DFT results

bare Cu(111) as against amorphous SiO2 with 4.1 × 10¹⁴ OH/cm², initial uptake of methoxo(methyl)bis(methylcyclopentadienyl)hafnium after the inhibitor pyridine (100 Pa; a full layer wherever it stays), precursor pressure of 10 Pa by transition-state theory on rev-vdW-DF2//r2SCAN+rVV10 (no better than guessing on published processes) (remark: this method missed its lab check on sticking probabilities; first steps on ideal surfaces, not a film's selectivity; one patch of a glass that a learned potential made; the limits are for a further step that takes 1 s or no time; the reference surface relaxed to a lower form; the slab has a lower form; this approach missed its lab check on selectivity; uptake on Cu(111) may be too low) => lower bound on log10(r_uptake on Cu(111) / r_uptake on SiO2) at 150 °C -11.7, lower bound on log10(r_uptake on Cu(111) / r_uptake on SiO2) at 250 °C -10.0, lower bound on log10(r_uptake on Cu(111) / r_uptake on SiO2) at 350 °C -8.3, upper end of the range of log10(rate on Cu(111) / rate on SiO2) for uptake at 150 °C -3.4, upper end of the range of log10(rate on Cu(111) / rate on SiO2) for uptake at 250 °C -3.3, upper end of the range of log10(rate on Cu(111) / rate on SiO2) for uptake at 350 °C -2.7